First-principles data

amorphous indium gallium zinc oxide with an atomic ratio of In:Ga:Zn = 5:1:6, O atom (bonded to 1 In, 1 Ga and 2 Zn; 3.21 Å from the defect) at an O vacancy (charge 0; the missing O was bonded to 1 In, 1 Ga and 2 Zn; nearest metals Ga at 1.5 Å, In at 2.0 Å, Zn at 2.1 Å, Zn at 2.8 Å and Zn at 2.9 Å) by DFT-r2SCAN (remark: such values missed their lab check; a learned potential made the glass) -> ¹⁷O C_Q -2.92 MHz, ηQ 0.61
free-standing (111) slab of polar orthorhombic (Pca21) HfO2 with 5 cation layers, c as the polar axis, H⁺ adsorbed on the negative surface and O exchanged for N on the positive surface, 1 of each per cell of area 45 Å² by one-shot HSE06 on r2SCAN+rVV10 orbitals and geometries (remark: this method missed its lab check; sensitive to the arrangement of H; the k-mesh can miss a band edge) -> ionisation energy I from bulk Ev at the surface with positive bound charge 7.64 eV, ionization energy from the bulk VBM at the negative polar surface 7.26 eV
D022 NbPd3 (I4/mmm) by RPBE + Boltzmann transport with electron-phonon scattering (remark: the same calculation in r2SCAN missed its lab check on Hall coefficients for a constant mean free path) -> ordinary Hall effect (OHE) coefficient in a weak a-axis magnetic field at 295 K (negative for electrons) 4.36 ×10⁻¹⁰ m³/C, low-field ordinary Hall coeff. (295 K, B ∥ c, n-type negative) 4.57 ×10⁻¹⁰ m³/C, ordinary RH at 295 K (low-field limit, directional average, negative if electron-like) 4.43 ×10⁻¹⁰ m³/C, phonon-limited μH at 295 K (from directional averages) 30 cm2/V·s
beta-silicon nitride, Si on the N site neighboring a substitutional O impurity at the N site, charge state -1, C1 symmetry by PBEsol at r2SCAN's lattice -> shortest O–Si bond length at the defect 1.610 Å
Pca2₁ HfO2 with 6.25% Al on cation sites and compensating vacancies on 1.56% of O sites, dopants filling adjacent cation planes perpendicular to the b axis in turn, zero external stress, Hf30Al2O63 periodic cell, one domain, index 1 for the long axis and 3 for the polar axis, pointing along P relative to fluorite by DFT-r2SCAN (remark: not checked against measurements) -> elastic modulus C44 85 GPa, elastic modulus C55 63 GPa, elastic modulus C66 110 GPa
isolated neutral Zr–Pb diatomic system, lowest-energy state found, classical scattering from the repulsive branch, Zr incident on Pb at rest, as a function of laboratory energy by scalar-relativistic r2SCAN (remark: not checked against measurements) -> nuclear contribution to the stopping cross section at 144 eV 353 eV Å², nuclear contribution to the stopping cross section at 432 eV 669 eV Å², nuclear contribution to the stopping cross section at 1440 eV 1270 eV Å², nuclear contribution to the stopping cross section at 4321 eV 2100 eV Å²
dissociation of adsorbed Cp into adsorbed cyclo[CCHCHCHCH] and an adsorbed H atom on Ru(10-11) by optB88-vdW//rev-vdW-DF2 (remark: not checked against measurements) -> surface reaction energy ΔE, each adsorbate in its own cell 0.06 eV
Ti5Si4 (titanium silicide) (P4_12_12) by rev-vdW-DF2 -> enthalpy of formation at 298 K (harmonic approximation) -0.785 eV per atom
α-cristobalite SiO2(101) with 4.9 single silanols per nm², Al atom (in C4H10Al; bonded to 2 C, and to 2 O of the surface) of the adsorbed product of the step O-H* + AlEt3 → O-AlEt2* + C2H6, coverage 0.61 per nm² by PBEsol ΔSCF on r2SCAN+rVV10 geometries (remark: not checked against measurements; the product may have lower forms) -> aluminum 2p3/2 binding energy minus that of aluminum bonded to 3 carbon atoms in gaseous AlEt3 -0.34 eV
the gas-phase reaction Ni(EtCp)2 + H2O → Ni(EtCp)(OH) + EtCpH by transition-state theory on ωB97M-V//PBE0-D3(BJ) (remark: not checked against measurements; the saddle lies below the separated products; the barrier from the reactants' complex may be much higher) -> decadic logarithm of the rate per molecule (s⁻¹) at T = 200 °C with 100 Pa of the co-reactant -8.5, decadic logarithm of the rate per molecule (s⁻¹) at T = 300 °C with 100 Pa of the co-reactant -6.7, decadic logarithm of the rate per molecule (s⁻¹) at T = 400 °C with 100 Pa of the co-reactant -5.4
reaction CoCp(CO)2* → Co(CO)2* + (Cp)* on Co/Si-terminated CoSi2(110) by harmonic transition-state theory on RPBE//rev-vdW-DF2 (remark: it probably has a faster way to split) -> log10 of the rate constant of the forward reaction in s⁻¹ at 200 °C 11.5, log10 of the rate constant of the forward reaction in s⁻¹ at 300 °C 11.9, log10 of the rate constant of the forward reaction in s⁻¹ at 400 °C 12.2, log10 of the reverse rate coefficient in s⁻¹ per surface site at 300 °C, for unit coverages of the reacting species 6.7, log10 of the reaction probability per incident gas molecule at 300 °C -4.1
platinum (Fm-3m), CTB on (111), biaxially compressed by 2% in the plane by DFT-r2SCAN (remark: rough) -> normal displacement across the fault (positive for expansion) 0.04 Å
Mo (Im-3m), free-standing 1.34 nm thick (110) film, 6 atomic layers by PBEsol on rescaled r2SCAN geometries (remark: not checked against measurements) -> energy ΔE above the bulk crystalline phase (T = 0 K) 0.453 eV per atom, excess energy per unit nominal surface area at 0 K 3.14 J/m2
Ru substituting for Al at the Σ3 (112)[1-10] symmetric tilt grain boundary in CsCl-type NiAl, one solute atom per 0.80 nm² by RPBE (remark: not checked against measurements; a lower, rearranged form isn't counted) -> Δ(2γ_int) per solute atom in the Rice-Wang model, solute at its most stable site on either fracture surface (negative = embrittling) 0.10 eV
gaseous Mo(NtBu)2Me2, name: bis(tert-butylimido)dimethylmolybdenum by ωB97X-D3(BJ) -> r(Mo-N) (center to ligand) 1.719 Å, r(Mo-C) (center to ligand) 2.121 Å, ∠C–Mo–C 117 degrees, C-Mo-N bond angle 107 degrees, ∠N–Mo–N 114 degrees
NH3 on OH/H-terminated GaN(10-10), one OH per top Ga and one H per top N, adsorbed without dissociation, 1.01/nm² by r2SCAN+rVV10 -> closest H···N hydrogen-bonding contact, surface O-H as donor 1.91 Å, largest N-H bond length change, adsorbed minus free molecule 0.010 Å
the gas-phase reaction Mg(OMe)2 → MgH(OMe) + HCHO by ωB97M-V//PBE0-D3(BJ) (remark: not checked against measurements; the saddle lies below the separated products) -> ΔH‡_298K for a single step 159.6 kJ mol⁻¹, one-step activation free energy at 298 K and 1 bar 154 kJ mol⁻¹, one-step activation free energy at 500 K and 1 bar 150 kJ mol⁻¹, one-step activation free energy at 700 K and 1 bar 144 kJ mol⁻¹
reaction Rh(C2H4)2(Cp)* → Rh(cyclo[CCHCHCHCH])(C2H4)2* + H* on Rh(111) precovered with 5.1 H per nm², lateral cell area: 1.57 nm² by RPBE//rev-vdW-DF2 -> ETS(covered) − ETS(clean), both relative to the gas phase 0.02 eV
amorphous In-Ga-Zn oxide (In:Ga:Zn = 1:3:2), O atom (bonded to 1 In, 1 Ga and 1 Zn; 3.51 Å from the defect) at interstitial H (charge -1; as H on metal; nearest metals Zn at 1.6 Å, Ga at 1.8 Å, Zn at 2.8 Å, Zn at 2.9 Å and Ga at 2.9 Å) by DFT-r2SCAN (remark: such values missed their lab check; a learned potential made the glass; usually not the lowest form at this charge) -> ¹⁷O C_Q 4.81 MHz, ηQ 0.70
ZrMoGe (zirconium molybdenum germanide) (Pnma), r2SCAN-optimized geometry with lattice parameters b < a < c by DFT-r2SCAN -> areal ballistic conductance for transport normal to the (001) plane 0.349 ×10¹⁵ S/m², areal ballistic conductance for transport normal to the (100) plane 0.382 ×10¹⁵ S/m², areal ballistic conductance for transport normal to the (010) plane 0.286 ×10¹⁵ S/m², areal ballistic conductance for transport normal to the (110) plane 0.302 ×10¹⁵ S/m², areal ballistic conductance for transport normal to the (101) plane 0.362 ×10¹⁵ S/m², areal ballistic conductance for transport normal to the (011) plane 0.290 ×10¹⁵ S/m²
LaSn (Cmcm), r2SCAN structure, axes c < a < b by r2SCAN + Boltzmann transport with a constant mean free path (remark: this method missed its lab check; so anisotropic that a polycrystal's value can lie far from the mean) -> Hall carrier concentration nH at 295 K (from the magnitude of the mean RH) 2.18 ×10²² cm⁻³, Hall mobility μH at 295 K per nanometer of mean free path 1.22 cm2/V·s
aqueous cleavage of the Si-H bond of Si(SiH3)(PH2)(OH)-H (a cluster model of silicon with phosphorus) by F⁻, 3 additional explicit water molecules, 1 M etchant, associative mechanism by ωB97M-V/SMD//B3LYP-D4 (remark: this method missed its lab check) -> reactant complex (RC) electronic energy relative to infinitely separated reactants -47.1 kJ mol⁻¹, ΔE_elec of TS1 (Si-F formation) vs. separated reactants -30.8 kJ mol⁻¹, electronic energy of formation of the first intermediate (adduct) from the isolated reactants -49.1 kJ mol⁻¹, electronic energy change from the isolated reactants to the second intermediate (bond cleaved, center bearing a new group) 29.8 kJ mol⁻¹, electronic energy of TS3 (2 H transfers) relative to the separated reactants 35.8 kJ mol⁻¹, product complex (PC) electronic energy relative to infinitely separated reactants -89.3 kJ mol⁻¹
silicon (Fd-3m), ordered alloy with B substituting for 1 of 16 Si atoms, neutral Si15B supercell, space group F-43m, (111)[11-2] shear, all other stress components relaxed by DFT-r2SCAN -> strain energy at 21% shear strain 122.3 meV atom⁻¹, strain energy at 24.5% shear strain 160.4 meV atom⁻¹, strain energy at 28% shear strain 199.8 meV atom⁻¹, strain energy at 31.5% shear strain 240.3 meV atom⁻¹, strain energy at 35% shear strain 281.9 meV atom⁻¹, strain energy at 38.5% shear strain 323.7 meV atom⁻¹
the gas-phase dissociation SiMe(OMe)2⁻ → Si(OMe)2 + CH3⁻ by ωB97M-V//ωB97X-D3(BJ) (remark: not checked against measurements) -> dissociation energy at 0 K 2.74 eV